At the LDA level, Hf2NbNi6Ga3 (space group Immm) shows a computed energy gap of 0.00 eV.

At the PBEsol on HSE06 bands+SOC level, germanium disulfide (space group P4_2/nmc) (+1.2% shear, axes [100] and [001]) shows a direction-averaged μ_e at room temperature of 293.2 cm² V⁻¹ s⁻¹ and a μ_h (300 K, directional average) of 10.03 cm² V⁻¹ s⁻¹.